Computed values

Zr3C2 (Immm) was studied in PBEsol, where its volume equals 15 Å³/atom. Pd6Y2B (Fm-3m) was studied in r²SCAN+rVV10, where its density of states within about 0.4 eV of the Fermi level equals 0.401 states/eV per atom. Chlorine substituting for fluorine (Cl_F) in InLaF6 (Fm-3m) (1-in-24 replacement) was studied in PBEsol, where its substitution energy equals 2.2 eV. Within HSE06, CrZr2LaN4 (P2_1/m) is found to have a density of states within about 0.4 eV of the Fermi level of 0.287 states/eV per atom. Within AM05, PtAuBi2 (R-3m) is found to have a density of states within about 0.4 eV of the Fermi level of 0.421 states/eV per atom. Within LDA, Cd3Mg2SSe4 (R3m) is found to have a calculated band gap of 0.8 eV. Within r²SCAN+SOC, the (11-20) surface of CsAuF6 (R-3) (4.0 Å film) is found to have a calculated smallest direct gap of 2.805 eV. Ba2KO6I (R-3) was studied in DSH, where its calculated widest gap near the Fermi level equals 6.900 eV and its calculated gap between filled and empty levels equals 6.900 eV. AuBa2Sb (P4/mmm) was studied in r²SCAN-L, where its density of states within about 0.4 eV of the Fermi level equals 0.354 states/eV per atom. Within SOGGA, a (100)-oriented SnFe2U2 surface (P4/mbm) (10.8 Å thin film) (remark: doubtful: it includes the strain energy of another functional's geometry) is found to have a surface energy of 2.1 J/m2. SnTaSSe3 (Pm) was studied in r²SCAN+D3(BJ), where its mean spacing of the layers equals 6.021 Å. Tin substituting for titanium (Sn_Ti) in PdTiTe4 (P-3m1) (1-in-4 replacement) was studied in HSE06, where its density of states within about 0.4 eV of the Fermi level equals 0.266 states/eV per atom. Within r2SCAN, GaFeV2 (Ama2) is found to have a bulk modulus of 209 GPa. A neutral palladium vacancy (Vac_Pd) (site 3 of 4) in Zn2Pd9V (P4/mmm) (periodic cell with 48 atoms) was studied in r²SCAN+SOC, where its density of states within about 0.4 eV of the Fermi level equals 0.826 states/eV per atom. a (10-10)-oriented In6PtSr2 surface (P-3m1) (17.1 Å thin film) was studied in HSEsol, where its work function equals 3.2 eV. Within HSE06, the (110) surface of Ti4TaRu3Al2 (P4mm) (8.5 Å film) is found to have a calculated band gap of 0.0 eV. A (100) film of Pd2Au2Bi (about 14 Å thick (on the ordered crystal's own axes), with Pt for the outermost Au) was studied in optPBE-vdW (remark: doubtful: the cells may differ in a second way, such as a distortion that only some of them made, so their differences needn't come from the stated change), where its density of states within about 0.2 eV of the Fermi level equals 0.568 states/eV per atom. A neutral tellurium vacancy (V_Te) (next to 4 Mg) in Cd3Mg2Se2Te3 (Imm2) (periodic cell with 30 atoms) was studied in HSE06, where its calculated widest gap near the Fermi level equals 1.252 eV and its calculated gap between filled and empty levels equals 1.252 eV. Within HSE06, a neutral cadmium-on-mercury antisite (Cd_Hg) in CdHgSTe (R3m) (periodic cell with 28 atoms) is found to have a calculated gap between filled and empty levels of 0.156 eV. Within HSE06, a (100)-oriented Sn2InAu8 surface (C2/m) (22.1 Å thin film) (remark: doubtful: it includes the strain energy of another functional's geometry) is found to have a surface energy of 0.5 J/m2. In6Te4Se3S (P1) was studied in r2SCAN, where its mean distance from Se to its 5 nearest neighbours equals 2.885 Å. WMoCo10Si8 (I4/mmm) was studied in PBEsol, where its volume equals 11 Å³/atom. Within HSE06, the (010) surface of In2CrTeO8 (Cmmm) (3.4 Å film) is found to have a calculated band gap of 1.7 eV. Iron substituting for ruthenium (Fe_Ru) in Cu5Co3Ru2 (P-6m2) (doped with 25% iron) was studied in PBEsol, where its density of states within about 0.4 eV of the Fermi level equals 0.872 states/eV per atom, its spin polarisation near the Fermi level equals -10.97 %, its net spin moment of the cell equals 9.076 μB and its largest spin moment on one atom equals 2.087 μB. a (10-11)-oriented SnCa3 surface (P6_3/m) (12.4 Å thin film) was studied in HSE06, where its calculated band gap equals 0.0 eV. Within r²SCAN+D4, a neutral gallium-on-phosphorus antisite (Ga_P) (site 2 of 4) in AlGa3N2P2 (P1) (32-atom supercell, referenced to the pure elements) is found to have a formation energy of 3.1 eV. Within r²SCAN+D3(BJ)-ATM, the (10-10) surface of Ca6Sn2O (P-3m1) (11.9 Å film) is found to have a surface energy of 1.0 J/m2. Within r2SCAN, bismuth substituting for germanium (Bi_Ge) (5-fold site) in Ni2ZrGe3 (I4/mmm) (1-in-12 replacement) is found to have a density of states within about 0.4 eV of the Fermi level of 0.410 states/eV per atom. Within r2SCAN, a neutral ruthenium-on-aluminum antisite (Ru_Al) in AlRhRuSi (F-43m) (32-atom supercell, referenced to the pure elements) is found to have a formation energy of 3.5 eV. Within HSE12s, a (101)-oriented AlGa4Ni5 surface (P4/mmm) (8.5 Å thin film) is found to have a calculated band gap of 0.0 eV. Ag6Co2Ti5Zr3 (I4mm) was studied in PBEsol (remark: doubtful: it relaxed to a cell whose proportions differ from the given one's by over 8%), where its formation energy equals -0.1 eV/atom. Within PBEsol+DMFT, Nb substituting for Ta in TaNi3 (Pm-3n) (1 in 8) is found to have a largest lasting moment of a d shell in the paramagnet of 0.095 μB and a largest instantaneous moment of a d shell of 1.737 μB.